First-principles data

* monoclinic Cu2SnS3, -2.4% [010] uniaxial strain: PBEsol energy relative to the unstrained cell 2.947 meV/atom, uniaxial stress, positive in tension -1.920 GPa
* La2PtO4 (I4/mmm, No. 139): SCAN computed band gap 0.0 eV
* Sc2AgCuCl8 (P-4): SevenNet-l3i5 (machine-learned potential) volume 30 Å³/atom
* AlB2-type TaB2: SCAN density of states within about 0.2 eV of the Fermi level 0.322 states/eV per atom, mean Fermi velocity 9.201 10⁵ m/s
* SnSiN2O (Cc, No. 9): SevenNet-0+D3(BJ) (machine-learned potential) (remark: without LO-TO splitting) highest zone-center phonon frequency 943 cm-1
* TiBi2AlO6 (R-3, No. 148), biaxially strained by +2.4% in the (0001) plane: PET-OMat-S (machine-learned potential) energy relative to the unstrained cell 12.92 meV/atom, mean in-plane stress, positive in tension 7.117 GPa
* SnO2, atomically thin sheet: vdW-DF2 mean electron effective mass 0.35 m_e
* LaGdV2O6 (P4/mmm, No. 123), under 4 GPa: PBE+U (remark: not the ground state; doubtful) density of states within about 0.2 eV of the Fermi level 0.618 states/eV per atom, spin polarisation near the Fermi level 51.37 %